First-principles data

We ran PBEsol on tetragonal tungsten disilicide (WSi$_{2}$) in I4/mmm (C11b-type, [110] tensile loading, transverse and shear stresses relaxed) (remark: past the first instability in r2SCAN) and found that its true tensile stress (at 12.5% tensile strain) is 36.8 GPa, its true tensile stress (at 15% tensile strain) is 39.9 GPa, its true tensile stress (at 17.5% tensile strain) is 42.0 GPa, its true tensile stress (at 20% tensile strain) is 43.3 GPa, its true tensile stress (at 22.5% tensile strain) is 43.8 GPa and its true tensile stress (at 25% tensile strain) is 43.7 GPa.
When cubic iridium (Ir) in Fm-3m (relaxed [100] tensile loading at a fixed hydrostatic pressure of 4 GPa, with the pressurized crystal as the stress and strain reference) is calculated with PBEsol (remark: past the first instability in r2SCAN), the true tensile stress (at 27.5% tensile strain) is 56.0 GPa, the true tensile stress (at 30% tensile strain) is 55.5 GPa and the true tensile stress (at 32.5% tensile strain) is 54.4 GPa.